DFT results

- monolayer ZrSe2 on a polar monolayer of CuBiP2Se6, √3×√3 on 1×1 cells, rotated by 30°, the polar layer strained to fit, as the polar layer's dipole switches from away from ZrSe2 to toward it: HSE06 on r2SCAN+rVV10 geometries (remark: not checked against measurements) change in valence band alignment (VBM of ZrSe2 referenced to the polar layer's VBM) -0.258 eV, change in the conduction band discontinuity ΔEc (ZrSe2 minus polar layer) -0.259 eV, change in the site-averaged electrostatic potential difference (ZrSe2 minus polar layer) 0.273 V